TaSi3C4 [R3m] by r2SCAN meta-GGA → formation energy -0.15 eV per atom
Na2NiZnO4 [P2/m], -2.4% uniaxial strain along [100] by r2SCAN meta-GGA → computed band gap 0.00 eV